Simulation summary

Compound; Space group; Case; Method; low-frequency dielectric constant used as input to AMSET; Effective polar-optical-phonon (POP) energy [meV]
SrP3; #12; -; phonons at Γ and the response to a field (r2SCAN); 14.7; 21
lutetium tellurate; #136; -; phonons at Γ and the response to a field (r2SCAN); 12.9; 63
K2Sb4S7; #15; -; phonons at Γ and the response to a field (r2SCAN+rVV10); 16.6; 25
ordered Hg0.2Cd0.8Te; #160; temperature: 600, bands: hse06, carriers: holes, doping: 19; phonons at Γ and the response to a field (r2SCAN+rVV10); 12.5; 17
stannite Cu2HgSiTe4; I-42m; temperature: 900, bands: hse06, carriers: electrons, doping: 19; phonons at Γ and the response to a field (r2SCAN); 17.4; 12
Lu2Se2S; #71; -; phonons at Γ and the response to a field (r2SCAN+rVV10); 15.4; 30
Ag2SiSe3; #36; -; phonons at Γ and the response to a field (r2SCAN); 10.5; 19
calcium scandate; #62; -; phonons at Γ and the response to a field (r2SCAN); 20.1; 77
AgGaGeS4; P1; -; phonons at Γ and the response to a field (r2SCAN); 9.1; 18
MoTeSe; P-3m1; -; phonons at Γ and the response to a field (r2SCAN+rVV10); 15.0; 29
ordered Mg0.25Cd0.75Se; #215; temperature: 600, bands: hse06, carriers: holes, doping: 19; phonons at Γ and the response to a field (r2SCAN+rVV10); 8.8; 26
Zn3TeS2; #9; -; phonons at Γ and the response to a field (r2SCAN); 9.6; 36